Relaxed structures from a DFT study of interstitial O near the interface of Al2O3 on Ga-terminated GaAs(001)

They can include metastable forms and reference structures, such as a clean host or a free molecule. Learned potentials proposed many of the starting structures, and made any amorphous part.

A periodic cell (Al56As48Ga56H2O96), relaxed in r2SCAN:
258
Lattice="11.3358 0 0 0 11.3358 0 -0.0466 0.1965 31.2178" pbc="T T T"
Ga 8.6 8.735 0.128
O 1.755 4.099 0.205
Ga 2.622 8.885 0.204
Ga 8.189 2.757 0.277
Ga 0.134 11.303 0.313
Ga 5.808 5.498 0.355
Ga 5.256 0.491 0.492
Ga 2.853 2.934 0.985
As 0.983 7.392 1.278
As 9.852 4.291 1.398
As 7.074 7.263 1.503
As 4.123 10.06 1.732
As 9.818 10.144 1.692
As 1.356 1.342 1.932
As 6.968 1.463 1.874
As 4.423 4.381 1.988
O 1.519 6.152 2.371
Ga 8.486 5.722 2.931
Ga 11.267 2.976 3.035
Ga 5.64 8.597 3.026
Ga 11.174 8.646 3.04
Ga 8.432 0.075 3.221
Ga 2.796 11.349 3.32
Ga 5.736 2.927 3.361
Ga 2.916 5.628 3.391
As 9.895 7.095 4.449
As 9.877 1.55 4.532
As 1.382 4.203 4.633
As 7.167 4.408 4.593
As 4.267 7.235 4.576
As 1.331 9.901 4.58
As 7.035 9.936 4.557
As 4.236 1.47 4.656
Ga 11.283 0.068 5.938
Ga 11.317 5.716 5.94
Ga 8.483 8.494 5.926
Ga 5.655 0.038 6.017
Ga 8.507 2.93 6.004
Ga 5.668 5.772 5.973
Ga 2.789 8.561 6.009
Ga 2.778 2.828 6.073
As 9.875 9.966 7.339
As 1.352 1.415 7.442
As 7.068 1.499 7.389
As 4.231 4.33 7.368
As 9.907 4.333 7.411
As 1.374 7.135 7.391
As 7.064 7.148 7.416
As 4.207 9.979 7.414
Ga 8.483 0.056 8.771
Ga 5.629 2.909 8.801
Ga 11.287 2.885 8.816
Ga 2.816 5.736 8.791
Ga 8.468 5.716 8.826
Ga 5.632 8.568 8.817
Ga 11.297 8.579 8.795
Ga 2.791 11.364 8.852
As 4.219 1.477 10.211
As 9.873 1.454 10.229
As 1.39 4.313 10.171
As 7.04 4.307 10.245
As 4.2 7.167 10.231
As 9.868 7.166 10.208
As 7.067 10.001 10.19
As 1.374 9.959 10.271
Ga 2.771 2.893 11.586
Ga -0.014 5.745 11.565
Ga 5.627 5.766 11.637
Ga 8.453 8.586 11.627
Ga 5.659 11.398 11.612
Ga 8.425 2.836 11.65
Ga 2.795 8.555 11.711
Ga 11.302 11.408 11.674
As 9.913 4.295 12.931
As 4.161 4.325 12.964
As 7.008 1.435 13.119
As 1.393 1.517 13.063
As 1.343 7.099 13.074
As 7 7.237 13.057
As 4.274 10.014 13.058
As 9.887 9.958 13.068
Ga 8.501 5.743 14.244
Ga 2.901 0.148 14.44
Ga 5.501 2.928 14.408
Ga 11.289 2.968 14.445
Ga 2.791 5.674 14.46
Ga -0.017 8.57 14.508
Ga 8.444 11.295 14.512
Ga 5.558 8.587 14.612
As 7.001 4.429 15.573
As 9.88 1.479 15.803
As 9.838 7.031 15.824
As 1.592 9.959 15.778
As 4.01 7.166 15.905
As 4.126 1.637 15.992
As 1.362 4.301 15.962
As 7.093 9.941 16.1
Ga 8.231 2.886 16.884
Ga 0.232 0.185 16.969
Ga 5.63 5.795 17.048
Ga 5.819 0.391 17.223
Ga 0.166 5.973 17.317
Ga 8.213 8.008 17.344
Ga 2.382 2.715 17.603
Ga 2.651 8.573 17.675
O 6.997 1.778 17.88
O 0.906 7.676 17.896
H 5.045 4.723 18.041
O 6.671 7.141 17.95
O 1.291 1.233 18.186
O 8.706 3.701 18.445
O 11.165 10.405 18.421
O 4.319 8.398 18.633
O 4.785 11.231 18.686
Al 11.11 8.699 18.805
O 11.253 5.089 18.922
O 9.434 8 18.858
O 2.824 3.887 18.994
O 2.316 9.98 19.213
Al 7.542 2.438 19.493
Al 5.82 7.622 19.532
Al 1.117 11.289 19.552
Al 10.028 3.879 19.668
Al 4.019 9.754 19.776
Al 5.207 0.793 20.102
O 6.39 3.783 20.078
Al 4.386 4.053 20.07
Al 1.385 4.755 20.117
O 4.919 6.064 20.209
O 6.918 0.761 20.31
O 9.13 2.314 20.303
O 0.339 3.172 20.34
O 1.882 6.605 20.271
O 7.34 6.917 20.4
O 6.074 9.312 20.422
Al 8.881 7.691 20.575
O -0.012 8.606 20.583
O 4.35 2.236 20.684
Al 7.234 5.204 20.801
O 10.896 11.287 20.764
O 9.048 4.92 20.851
O 1.856 0.885 20.997
Al 3.465 6.702 21.029
O 8.737 9.372 21.105
O 3.83 8.452 21.153
Al 7.33 10.505 21.191
O 4.28 11.019 21.18
Al 9.737 1.132 21.345
O 3.082 4.662 21.263
Al 0.578 7.08 21.402
O 0.316 5.296 21.649
Al 10.405 9.807 21.581
Al 0.897 2.212 21.66
Al 3.387 1.191 21.816
O 9.892 7.142 22.038
O 8.563 0.251 22.217
Al 5.01 9.289 22.238
Al 9.995 5.268 22.383
O 6.759 5.217 22.519
O 10.767 1.848 22.613
O 2.164 2.749 22.807
O 6.463 10.338 22.829
O 3.539 6.559 22.904
Al 2.974 4.495 23.021
O 1.051 7.692 23.013
O 6.028 7.883 23.02
O 6.671 2.121 23.25
O 9.022 3.862 23.305
Al 5.387 6.195 23.312
O 10.748 9.697 23.317
O 3.982 0.858 23.454
Al 7.231 3.806 23.502
O 4.625 4.379 23.606
O 3.715 9.413 23.599
Al 7.651 0.358 23.742
Al 10.647 7.631 23.814
Al 2.646 7.922 23.792
Al 9.838 2.46 23.992
O 10.634 5.835 24.015
Al 7.127 8.872 24.071
O 1.485 0.696 24.266
Al 5.331 1.632 24.264
O 2.021 4.453 24.549
O 8.237 10.2 24.549
Al 0.373 10.679 24.468
Al 3.07 10.903 24.456
Al 1.536 2.58 24.599
O 8.765 7.817 24.66
O 8.751 1.405 24.831
O 11.155 3.087 24.947
O 1.752 9.702 25.024
O 6.811 4.225 25.149
O 5.288 6.296 25.066
O 6.412 0.505 25.197
Al 5.001 4.464 25.394
Al 10.865 4.806 25.379
O 4.678 2.657 25.511
O 2.317 7.191 25.471
Al 9.47 9.396 25.485
O 11.007 8.183 25.56
O 6.102 8.969 25.608
O 10.593 10.792 25.815
O 3.975 11.408 25.934
Al 2.236 5.466 26.017
Al 1.32 8.469 26.232
O 9.381 5.132 26.306
Al 5.848 7.345 26.327
Al 7.775 1.165 26.407
O 2.022 2.313 26.359
Al 5.636 10.537 26.362
Al 8.954 7.103 26.467
Al 3.697 1.745 26.597
O 3.75 4.868 26.632
Al 7.592 4.582 26.712
O 0.612 5.233 26.723
O 7.333 6.515 26.802
O 7.899 2.792 27.032
O 8.844 8.923 27.07
Al 10.518 11.105 27.543
O 6.659 0.179 27.603
O 4.617 7.245 27.579
O 9.056 0.703 27.791
Al 0.85 2.312 27.752
O 6.032 4.545 27.793
O 2.069 9.019 27.763
O 4.814 9.853 27.834
O 0.684 0.567 28.005
O 10.656 3.165 27.962
O 9.95 6.933 27.952
Al 10.385 5.182 28.053
O 4.336 1.695 28.216
Al 4.482 5.55 28.251
Al 8.999 2.667 28.415
Al 3.74 8.546 28.377
O 10.976 9.714 28.504
O 8.604 4.533 28.716
Al 9.611 8.562 28.724
Al 4.811 11.327 28.764
Al 1.398 10.371 28.905
O 2.96 5.455 29.043
O 1.853 2.859 29.09
Al 7.667 11.489 29.208
Al 6.93 4.862 29.289
O 3.001 11.308 29.284
Al 3.119 1.737 29.53
O 0.051 5.333 29.55
O 8.383 9.88 29.686
Al 1.687 4.602 29.758
O 5.631 6 29.755
O 8.277 1.87 29.874
O 3.572 8.519 30.064
O 5.987 11.475 30.079
H 10.805 1.018 30.389
O 9.64 7.724 30.396
O 1.16 10.168 30.697
O 6.939 4.247 30.934
Ga 10.743 6.282 31.047
O 3.926 1.982 31.055

A periodic cell (Al56As48Ga56H2O96), relaxed in r2SCAN:
258
Lattice="11.3358 0 0 0 11.3358 0 -0.0466 0.1965 31.2178" pbc="T T T"
O 1.802 4.049 0.194
Ga 8.718 8.685 0.185
Ga 2.635 8.821 0.215
Ga 8.196 2.751 0.272
Ga 5.837 5.505 0.331
Ga 0.163 11.259 0.326
Ga 5.282 0.462 0.496
Ga 2.906 2.885 0.979
As 1.485 6.866 1.18
As 9.828 4.324 1.404
As 7.078 7.287 1.498
As 4.099 10.073 1.735
As 9.845 10.159 1.749
As 1.341 1.359 1.927
As 6.954 1.494 1.881
As 4.431 4.402 1.955
O 0.154 7.437 2.187
Ga 8.474 5.792 2.949
Ga 11.222 2.993 3.01
Ga 2.776 5.794 3.021
Ga 5.616 8.628 3.026
Ga 8.41 0.107 3.219
Ga 2.779 0.046 3.317
Ga 11.032 8.757 3.341
Ga 5.721 2.967 3.371
As 9.836 1.601 4.532
As 1.306 4.41 4.455
As 4.155 7.246 4.47
As 4.181 1.545 4.644
As 7.133 4.465 4.594
As 9.708 7.177 4.613
As 6.975 10.001 4.565
As 1.327 9.997 4.661
Ga 5.574 5.824 5.919
Ga 11.241 5.801 5.938
Ga 5.596 0.11 6.014
Ga 11.238 0.157 5.971
Ga 2.703 2.995 5.954
Ga 8.464 2.987 6.006
Ga 2.773 8.586 6.006
Ga 8.332 8.58 6.035
As 4.168 4.392 7.345
As 1.319 1.551 7.395
As 7.026 1.553 7.388
As 9.869 4.382 7.412
As 1.332 7.185 7.389
As 6.931 7.187 7.444
As 4.169 10.027 7.41
As 9.823 10.036 7.359
Ga 2.742 0.113 8.805
Ga 8.438 0.118 8.787
Ga 11.244 2.948 8.825
Ga 5.574 2.963 8.78
Ga 2.766 5.788 8.791
Ga 8.406 5.77 8.809
Ga 11.253 8.635 8.792
Ga 5.556 8.624 8.854
As 4.177 1.526 10.198
As 9.834 1.509 10.236
As 1.352 4.364 10.18
As 6.991 4.353 10.234
As 9.821 7.212 10.195
As 1.337 10.03 10.245
As 7.026 10.048 10.198
As 4.138 7.212 10.25
Ga 5.616 0.11 11.61
Ga 2.735 2.935 11.585
Ga 8.381 2.887 11.649
Ga 5.586 5.809 11.637
Ga 11.275 5.794 11.563
Ga 8.415 8.628 11.626
Ga 11.265 0.117 11.67
Ga 2.741 8.616 11.708
As 9.878 4.335 12.931
As 4.131 4.361 12.967
As 6.973 1.475 13.118
As 1.362 1.553 13.062
As 1.301 7.145 13.071
As 6.968 7.272 13.056
As 9.857 9.994 13.065
As 4.238 10.055 13.056
Ga 8.471 5.779 14.248
Ga 2.867 0.18 14.443
Ga 5.471 2.962 14.413
Ga 11.258 3 14.444
Ga 2.755 5.713 14.453
Ga 11.286 8.607 14.512
Ga 8.414 11.329 14.507
Ga 5.53 8.624 14.607
As 6.98 4.454 15.577
As 9.858 1.502 15.803
As 9.821 7.054 15.827
As 1.571 9.979 15.78
As 3.991 7.194 15.902
As 4.108 1.655 15.996
As 1.345 4.32 15.96
As 7.074 9.962 16.095
Ga 8.209 2.904 16.885
Ga 0.211 0.2 16.971
Ga 5.61 5.82 17.047
Ga 5.801 0.403 17.224
Ga 0.153 5.984 17.319
Ga 8.2 8.024 17.348
Ga 2.372 2.723 17.602
Ga 2.644 8.579 17.68
O 6.982 1.787 17.882
O 0.898 7.683 17.898
H 5.024 4.751 18.041
O 6.662 7.156 17.952
O 1.28 1.24 18.186
O 8.697 3.704 18.45
O 11.158 10.412 18.423
O 4.315 8.396 18.643
O 4.78 11.23 18.691
Al 11.102 8.706 18.808
O 11.249 5.09 18.921
O 9.426 8.008 18.861
O 2.822 3.886 18.997
O 2.311 9.978 19.213
Al 7.541 2.433 19.495
Al 5.82 7.62 19.54
Al 1.115 11.29 19.549
Al 10.028 3.875 19.666
Al 4.012 9.75 19.786
Al 5.209 0.785 20.109
O 6.388 3.777 20.078
Al 4.389 4.044 20.074
Al 1.385 4.752 20.113
O 4.927 6.059 20.217
O 6.922 0.753 20.314
O 9.135 2.302 20.295
O 0.341 3.168 20.334
O 1.888 6.599 20.272
O 7.346 6.908 20.399
O 6.079 9.305 20.436
Al 8.885 7.685 20.58
O -0.014 8.597 20.584
O 4.354 2.23 20.69
Al 7.237 5.196 20.801
O 10.902 11.277 20.768
O 9.05 4.907 20.855
O 1.862 0.882 20.989
Al 3.471 6.692 21.035
O 8.742 9.363 21.117
O 3.834 8.444 21.16
Al 7.338 10.499 21.198
O 4.281 11.012 21.185
Al 9.744 1.125 21.343
O 3.089 4.655 21.266
Al 0.583 7.072 21.402
O 0.32 5.288 21.645
Al 10.411 9.799 21.59
Al 0.905 2.208 21.652
Al 3.387 1.188 21.825
O 9.897 7.13 22.043
O 8.577 0.241 22.221
Al 5.027 9.274 22.24
Al 10.002 5.255 22.383
O 6.772 5.202 22.521
O 10.779 1.842 22.607
O 2.182 2.728 22.801
O 6.478 10.326 22.839
O 3.556 6.544 22.909
Al 2.993 4.477 23.022
O 1.064 7.676 23.013
O 6.046 7.867 23.022
O 6.689 2.1 23.256
O 9.036 3.844 23.307
Al 5.402 6.179 23.315
O 10.761 9.679 23.324
O 3.996 0.845 23.459
Al 7.245 3.787 23.501
O 4.642 4.359 23.609
O 3.733 9.396 23.603
Al 7.671 0.339 23.751
Al 10.66 7.612 23.822
Al 2.659 7.908 23.792
Al 9.853 2.442 23.994
O 10.648 5.817 24.014
Al 7.149 8.852 24.075
O 1.499 0.672 24.262
Al 5.35 1.609 24.27
O 2.039 4.429 24.546
Al 0.389 10.655 24.474
Al 3.089 10.883 24.456
Al 1.556 2.554 24.596
O 8.259 10.179 24.56
O 8.784 7.798 24.676
O 8.777 1.38 24.838
O 11.177 3.066 24.943
O 1.771 9.679 25.027
O 5.316 6.272 25.069
O 6.434 0.486 25.207
O 6.833 4.198 25.151
Al 5.022 4.441 25.398
Al 10.888 4.785 25.374
O 4.7 2.635 25.516
O 2.337 7.17 25.468
Al 9.488 9.372 25.503
O 11.028 8.155 25.571
O 6.13 8.944 25.611
O 10.615 10.765 25.826
O 3.999 11.38 25.932
Al 2.257 5.446 26.009
Al 1.344 8.446 26.237
O 9.408 5.106 26.312
Al 5.876 7.32 26.329
Al 7.804 1.128 26.417
O 2.046 2.281 26.353
Al 5.663 10.511 26.364
Al 8.979 7.083 26.493
Al 3.723 1.713 26.599
O 3.767 4.848 26.634
Al 7.619 4.546 26.71
O 0.635 5.211 26.717
O 7.358 6.486 26.811
O 7.924 2.756 27.038
O 8.887 8.894 27.097
O 4.637 7.219 27.571
Al 10.553 11.065 27.557
O 6.704 11.467 27.612
Al 0.873 2.268 27.743
O 9.091 0.665 27.811
O 6.056 4.514 27.789
O 2.102 8.985 27.767
O 4.843 9.826 27.83
O 10.678 3.117 27.947
O 0.721 0.527 28.01
Al 10.407 5.136 28.047
O 9.961 6.891 27.989
O 4.372 1.652 28.214
Al 4.517 5.529 28.248
Al 9.025 2.624 28.422
Al 3.772 8.522 28.377
O 11.026 9.674 28.511
O 8.634 4.493 28.718
Al 9.671 8.524 28.765
Al 4.847 11.286 28.777
Al 1.436 10.331 28.924
O 1.888 2.816 29.075
O 3.019 5.416 29.077
Al 7.714 11.432 29.224
Al 6.962 4.847 29.278
O 3.034 11.271 29.291
Al 3.151 1.697 29.522
O 0.098 5.245 29.519
Al 1.734 4.54 29.739
O 5.686 6.012 29.731
O 8.455 9.821 29.722
O 8.308 1.836 29.889
O 3.619 8.523 30.063
O 6.028 11.429 30.091
H 10.824 0.941 30.382
O 9.815 7.702 30.468
O 1.192 10.123 30.719
O 6.945 4.233 30.92
O 3.957 1.952 31.044
Ga 10.875 6.191 31.045

A periodic cell (Al56As48Ga56H2O96), relaxed in r2SCAN:
258
Lattice="11.3358 0 0 0 11.3358 0 -0.0466 0.1965 31.2178" pbc="T T T"
Ga 8.103 2.672 0.203
Ga 8.653 8.673 0.172
Ga 2.541 8.799 0.244
O 1.715 4.096 0.253
Ga 5.726 5.478 0.292
Ga 0.119 11.261 0.325
Ga 5.24 0.454 0.495
Ga 2.833 2.902 0.99
As 9.774 4.14 1.233
As 6.993 7.255 1.439
As 1.22 7.156 1.503
As 4.079 10.046 1.71
As 9.882 10.059 1.749
As 1.318 1.339 1.941
As 6.931 1.448 1.882
As 4.335 4.441 1.965
Ga 8.298 5.515 2.662
Ga 11.169 2.983 2.983
Ga 5.586 8.594 3.006
Ga 2.662 5.852 3.054
Ga 0.085 8.689 3.08
Ga 8.436 0.047 3.202
Ga 2.837 0.074 3.301
Ga 5.689 2.978 3.338
O 9.809 6.198 3.402
As 9.835 1.566 4.514
As 1.279 4.374 4.462
As 4.145 7.23 4.477
As 6.977 9.961 4.53
As 4.219 1.552 4.642
As 7.119 4.449 4.566
As 1.413 10.03 4.632
As 10.15 7.364 4.683
Ga 11.267 0.135 5.937
Ga 2.715 2.979 5.94
Ga 5.577 5.809 5.901
Ga 5.638 0.103 5.999
Ga 8.485 2.985 5.966
Ga 2.819 8.609 6.008
Ga 8.391 8.563 5.952
Ga 0.054 5.793 6.064
As 4.196 4.371 7.338
As 9.868 10.003 7.33
As 1.345 1.526 7.379
As 7.071 1.547 7.372
As 9.895 4.371 7.397
As 6.993 7.165 7.386
As 4.22 10.033 7.411
As 1.452 7.2 7.465
Ga 2.776 0.106 8.802
Ga 8.483 0.101 8.765
Ga 5.61 2.944 8.769
Ga 11.274 2.932 8.809
Ga 2.856 5.773 8.835
Ga 8.439 5.756 8.796
Ga 5.624 8.611 8.82
Ga 11.295 8.624 8.803
As 4.208 1.519 10.194
As 9.872 1.494 10.225
As 7.023 4.342 10.225
As 1.385 4.351 10.17
As 9.851 7.199 10.188
As 1.374 10.026 10.248
As 7.07 10.039 10.184
As 4.22 7.212 10.259
Ga 5.649 0.098 11.598
Ga 2.763 2.926 11.583
Ga 8.414 2.874 11.637
Ga 5.638 5.798 11.649
Ga 11.307 5.78 11.555
Ga 8.45 8.619 11.622
Ga 11.298 0.111 11.672
Ga 2.784 8.605 11.701
As 9.907 4.323 12.924
As 4.159 4.354 12.962
As 1.391 1.547 13.064
As 7.001 1.466 13.109
As 1.333 7.137 13.059
As 7.009 7.267 13.063
As 4.27 10.049 13.052
As 9.887 9.987 13.064
Ga 8.503 5.766 14.249
Ga 2.895 0.172 14.442
Ga 5.495 2.951 14.408
Ga 11.283 2.994 14.445
Ga 2.782 5.706 14.449
Ga 11.313 8.595 14.507
Ga 8.438 11.321 14.505
Ga 5.555 8.615 14.605
As 7.001 4.448 15.573
As 9.877 1.499 15.803
As 9.842 7.048 15.828
As 1.59 9.975 15.779
As 4.007 7.193 15.896
As 4.126 1.652 15.995
As 1.365 4.32 15.96
As 7.092 9.958 16.095
Ga 8.223 2.897 16.887
Ga 0.225 0.194 16.971
Ga 5.623 5.815 17.039
Ga 5.813 0.397 17.227
Ga 0.166 5.979 17.324
Ga 8.209 8.018 17.346
Ga 2.381 2.72 17.603
Ga 2.647 8.581 17.68
O 6.994 1.781 17.881
O 6.667 7.154 17.949
O 0.906 7.681 17.902
H 5.033 4.748 18.031
O 1.289 1.237 18.188
O 11.164 10.407 18.422
O 8.699 3.701 18.452
O 4.313 8.392 18.642
O 4.782 11.23 18.69
Al 11.105 8.7 18.81
O 11.25 5.086 18.925
O 9.429 7.999 18.861
O 2.824 3.884 18.999
O 2.315 9.979 19.217
Al 7.538 2.432 19.496
Al 5.815 7.616 19.536
Al 1.115 11.288 19.554
Al 10.024 3.874 19.673
Al 4.017 9.748 19.788
Al 5.203 0.787 20.11
O 6.381 3.775 20.077
Al 4.381 4.044 20.082
Al 1.38 4.749 20.123
O 4.914 6.055 20.216
O 6.915 0.753 20.313
O 9.128 2.305 20.305
O 0.336 3.165 20.342
O 1.877 6.597 20.28
O 7.336 6.907 20.4
O 6.068 9.303 20.43
Al 8.878 7.68 20.579
O -0.02 8.596 20.588
O 4.346 2.229 20.696
Al 7.227 5.195 20.804
O 10.892 11.278 20.768
O 9.041 4.91 20.858
O 1.852 0.878 21
Al 3.461 6.693 21.038
O 8.732 9.361 21.108
O 3.827 8.444 21.162
Al 7.327 10.495 21.195
O 4.277 11.013 21.186
Al 9.732 1.122 21.349
O 3.075 4.65 21.271
Al 0.571 7.069 21.409
Al 10.399 9.798 21.587
Al 0.893 2.204 21.663
O 0.308 5.286 21.654
Al 3.381 1.182 21.827
O 9.885 7.129 22.048
O 8.562 0.236 22.221
Al 5.013 9.272 22.248
Al 9.988 5.253 22.391
O 6.748 5.2 22.52
O 10.764 1.84 22.616
O 2.161 2.731 22.814
O 6.464 10.323 22.836
O 3.537 6.547 22.911
Al 2.968 4.476 23.029
O 1.045 7.676 23.019
O 6.028 7.865 23.031
O 6.664 2.101 23.254
O 9.015 3.844 23.307
Al 5.38 6.177 23.323
O 10.743 9.682 23.321
O 3.978 0.843 23.465
Al 7.223 3.786 23.499
O 4.616 4.361 23.617
O 3.718 9.399 23.607
Al 7.648 0.334 23.748
Al 10.642 7.61 23.825
Al 2.64 7.912 23.797
Al 9.833 2.445 23.998
O 10.626 5.815 24.026
Al 7.129 8.847 24.087
O 1.48 0.681 24.279
Al 5.329 1.614 24.274
Al 0.369 10.66 24.47
Al 3.069 10.886 24.462
Al 1.528 2.563 24.612
O 2.01 4.433 24.553
O 8.236 10.179 24.566
O 8.757 7.797 24.681
O 8.752 1.379 24.829
O 11.146 3.072 24.961
O 1.75 9.679 25.016
O 6.806 4.206 25.144
O 5.283 6.275 25.077
O 6.408 0.484 25.204
Al 4.996 4.444 25.408
Al 10.854 4.792 25.398
O 4.673 2.637 25.523
O 2.312 7.174 25.471
Al 9.467 9.371 25.506
O 11.004 8.158 25.571
O 6.098 8.946 25.62
O 10.599 10.763 25.823
O 3.97 11.383 25.947
Al 2.225 5.451 26.012
Al 1.319 8.453 26.233
O 9.374 5.117 26.328
Al 5.835 7.325 26.34
Al 7.782 1.129 26.407
O 2.017 2.296 26.376
Al 5.63 10.511 26.374
Al 8.942 7.085 26.502
Al 3.693 1.721 26.608
O 3.732 4.85 26.639
Al 7.59 4.553 26.703
O 0.609 5.221 26.737
O 7.32 6.492 26.817
O 7.906 2.764 27.021
O 8.858 8.899 27.097
O 4.587 7.221 27.577
Al 10.529 11.073 27.55
O 6.67 11.469 27.605
O 9.067 0.67 27.78
Al 0.848 2.288 27.773
O 6.025 4.506 27.771
O 2.067 9.003 27.759
O 4.807 9.821 27.852
O 0.687 0.543 28.022
O 10.656 3.147 27.987
O 9.922 6.901 27.997
Al 10.382 5.159 28.098
O 4.333 1.664 28.227
Al 4.485 5.521 28.244
Al 8.995 2.624 28.409
Al 3.723 8.519 28.395
O 10.99 9.686 28.514
O 8.6 4.487 28.738
Al 9.637 8.532 28.768
Al 4.795 11.293 28.782
Al 1.403 10.339 28.926
O 1.841 2.83 29.125
O 3.019 5.37 29.116
Al 7.661 11.421 29.207
Al 6.92 4.828 29.272
O 2.998 11.281 29.301
Al 3.116 1.711 29.542
O 0.086 5.341 29.575
O 5.662 6.017 29.702
O 8.407 9.82 29.717
O 8.239 1.799 29.836
Al 1.694 4.571 29.792
O 3.49 8.472 30.076
O 5.981 11.424 30.087
H 10.772 0.971 30.406
O 9.767 7.706 30.474
O 1.15 10.136 30.713
O 6.834 4.171 30.896
O 3.916 1.963 31.067
Ga 10.822 6.228 31.147
